First-principles data

We ran r2SCAN+rVV10 on a cluster of 3 Al atoms on Si(111) with each top Si atom bonded to one CH3 (lowest in energy among the flat-lying isomers) and found that its shortest Al-Al distance within the cluster is 2.50 Å, its shortest distance to a surface H atom is 3.53 Å, its net Bader charge on the cluster is 0.06 e, its net Hirshfeld spin moment on the cluster is 0.9 μB and its adhesion energy against the free cluster frozen in this shape (positive if bound) is 0.26 eV.